First-principles data

| Formula | Symmetry | lab value | Method | Remark | Result |
|---|---|---|---|---|---|
| LaPdPt4 | P-6m2 | - | DFT-r2SCAN | metallic, and in good metals electrons carry most of the heat | PBEsol Wiedemann-Franz electronic thermal conductivity κel at 300 K 31 W/(m·K); B/G 2.53; speed of sound (longitudinal) 4.31 km s⁻¹; transverse sound velocity 2.19 km s⁻¹; Debye velocity 2.46 km s⁻¹; Debye temperature (ΘD) 276 K; minimal lattice thermal conductivity (k_min) 0.69 W/(m·K) |
| Y2NiIn8 | P4/mmm | - | DFT-r2SCAN | metallic, and in good metals electrons carry most of the heat | electronic thermal conductivity from the Wiedemann–Franz law at 300 K 41 W/(m·K); B/G 2.24; speed of sound (longitudinal) 3.78 km s⁻¹; transverse sound velocity 2.00 km s⁻¹; Debye velocity 2.24 km s⁻¹; Debye temperature (ΘD) 234 K; minimal lattice thermal conductivity (k_min) 0.53 W/(m·K) |
| L12 HfAl3 | Pm-3m | - | DFT-r2SCAN | metallic, and in good metals electrons carry most of the heat | electronic thermal conductivity from the Wiedemann–Franz law at 300 K 89 W/(m·K); B/G 1.59; speed of sound (longitudinal) 5.70 km s⁻¹; transverse sound velocity 3.33 km s⁻¹; Debye velocity 3.69 km s⁻¹; Debye temperature (ΘD) 430 K; minimal lattice thermal conductivity (k_min) 1.1 W/(m·K) |
| Pt5AgSi | P4/mmm | - | DFT-r2SCAN | metallic, and in good metals electrons carry most of the heat | electronic thermal conductivity from the Wiedemann–Franz law at 300 K 55 W/(m·K); B/G 3.54; speed of sound (longitudinal) 4.22 km s⁻¹; transverse sound velocity 1.91 km s⁻¹; Debye velocity 2.15 km s⁻¹; Debye temperature (ΘD) 257 K; minimal lattice thermal conductivity (k_min) 0.72 W/(m·K) |
| SrZn11 | I41/amd | - | DFT-r2SCAN | metallic, and in good metals electrons carry most of the heat | electronic thermal conductivity from the Wiedemann–Franz law at 300 K 47 W/(m·K); B/G 1.40; speed of sound (longitudinal) 4.76 km s⁻¹; transverse sound velocity 2.88 km s⁻¹; Debye velocity 3.19 km s⁻¹; Debye temperature (ΘD) 377 K; minimal lattice thermal conductivity (k_min) 0.93 W/(m·K) |
| NbPd2 | Immm | - | DFT-r2SCAN | metallic, and in good metals electrons carry most of the heat | electronic thermal conductivity from the Wiedemann–Franz law at 300 K 59 W/(m·K); B/G 2.65; speed of sound (longitudinal) 5.41 km s⁻¹; transverse sound velocity 2.71 km s⁻¹; Debye velocity 3.04 km s⁻¹; Debye temperature (ΘD) 362 K; minimal lattice thermal conductivity (k_min) 0.97 W/(m·K) |
| BaZnGa2Al | I-4m2 | - | DFT-r2SCAN | metallic, and in good metals electrons carry most of the heat | electronic thermal conductivity from the Wiedemann–Franz law at 300 K 27 W/(m·K); B/G 1.42; speed of sound (longitudinal) 4.42 km s⁻¹; transverse sound velocity 2.66 km s⁻¹; Debye velocity 2.95 km s⁻¹; Debye temperature (ΘD) 312 K; minimal lattice thermal conductivity (k_min) 0.69 W/(m·K) |
| MnCoGe | P3m1 | - | DFT-r2SCAN | metallic, and in good metals electrons carry most of the heat | PBEsol Wiedemann-Franz electronic thermal conductivity κel at 300 K 15 W/(m·K); B/G 2.18; speed of sound (longitudinal) 5.12 km s⁻¹; transverse sound velocity 2.73 km s⁻¹; Debye velocity 3.05 km s⁻¹; Debye temperature (ΘD) 388 K; minimal lattice thermal conductivity (k_min) 1.1 W/(m·K) |
| MgHfIrZn | F-43m | - | DFT-r2SCAN | metallic, and in good metals electrons carry most of the heat | electronic thermal conductivity from the Wiedemann–Franz law at 300 K 27 W/(m·K); B/G 2.64; speed of sound (longitudinal) 4.34 km s⁻¹; transverse sound velocity 2.18 km s⁻¹; Debye velocity 2.44 km s⁻¹; Debye temperature (ΘD) 286 K; minimal lattice thermal conductivity (k_min) 0.75 W/(m·K) |
| LaRuGe3 | I4mm | - | DFT-r2SCAN | metallic, and in good metals electrons carry most of the heat | electronic thermal conductivity from the Wiedemann–Franz law at 300 K 27 W/(m·K); B/G 2.00; speed of sound (longitudinal) 4.79 km s⁻¹; transverse sound velocity 2.62 km s⁻¹; Debye velocity 2.93 km s⁻¹; Debye temperature (ΘD) 321 K; minimal lattice thermal conductivity (k_min) 0.76 W/(m·K) |
| Hf2V3Pt | R-3m | - | DFT-r2SCAN | metallic, and in good metals electrons carry most of the heat | electronic thermal conductivity from the Wiedemann–Franz law at 300 K 16 W/(m·K); B/G 2.28; speed of sound (longitudinal) 4.99 km s⁻¹; transverse sound velocity 2.62 km s⁻¹; Debye velocity 2.93 km s⁻¹; Debye temperature (ΘD) 345 K; minimal lattice thermal conductivity (k_min) 0.89 W/(m·K) |
| Zr2Ti2N3 | C2/m | - | DFT-r2SCAN | metallic, and in good metals electrons carry most of the heat | electronic thermal conductivity from the Wiedemann–Franz law at 300 K 28 W/(m·K); B/G 1.71; speed of sound (longitudinal) 7.96 km s⁻¹; transverse sound velocity 4.56 km s⁻¹; Debye velocity 5.07 km s⁻¹; Debye temperature (ΘD) 653 K; minimal lattice thermal conductivity (k_min) 1.8 W/(m·K) |
| Sr6RhPt | P-31c | - | DFT-r2SCAN | metallic, and in good metals electrons carry most of the heat | electronic thermal conductivity from the Wiedemann–Franz law at 300 K 19 W/(m·K); B/G 1.72; speed of sound (longitudinal) 2.99 km s⁻¹; transverse sound velocity 1.71 km s⁻¹; Debye velocity 1.90 km s⁻¹; Debye temperature (ΘD) 163 K; minimal lattice thermal conductivity (k_min) 0.30 W/(m·K) |
| cubic Laves phase HoIr2 | - | - | DFT-r2SCAN | metallic, and in good metals electrons carry most of the heat | electronic thermal conductivity from the Wiedemann–Franz law at 300 K 9.5 W/(m·K); B/G 2.33; speed of sound (longitudinal) 4.47 km s⁻¹; transverse sound velocity 2.34 km s⁻¹; Debye velocity 2.61 km s⁻¹; Debye temperature (ΘD) 299 K; minimal lattice thermal conductivity (k_min) 0.75 W/(m·K) |
| Lu | P63/mmc | longitudinal speed of sound = 2.765 km/s (293 K), transverse speed of sound = 1.574 km/s (293 K), Debye temperature = 185 K (from elastic constants, at 0 K) | DFT-r2SCAN | metallic, and in good metals electrons carry most of the heat | electronic thermal conductivity from the Wiedemann–Franz law at 300 K 15 W/(m·K); B/G 1.33; speed of sound (longitudinal) 3.13 km s⁻¹; transverse sound velocity 1.92 km s⁻¹; Debye velocity 2.12 km s⁻¹; Debye temperature (ΘD) 205 K; minimal lattice thermal conductivity (k_min) 0.41 W/(m·K) |
| MgHfSb | P4/nmm | - | DFT-r2SCAN | metallic, and in good metals electrons carry most of the heat | electronic thermal conductivity from the Wiedemann–Franz law at 300 K 47 W/(m·K); B/G 1.74; speed of sound (longitudinal) 4.19 km s⁻¹; transverse sound velocity 2.39 km s⁻¹; Debye velocity 2.66 km s⁻¹; Debye temperature (ΘD) 279 K; minimal lattice thermal conductivity (k_min) 0.62 W/(m·K) |